According to B3LYP-D4/C-PCM with no outer waters, [Bi(CH₃N₅)₂(OH)₂(H₂O)]+ in water (roughly square pyramidal, singlet, ligand bound by 2 ring N, protonated at ring N ×2; ligand, in any protonation state: 5-aminotetrazolate) has a distance from the Bi center to the ligand's coordinated ring nitrogen of 2.518 Å, a minimum Bi–OH bond distance of 2.146 Å, a longest Bi–O(hydroxo) distance of 2.170 Å and a bismuth–water bond length of 2.770 Å.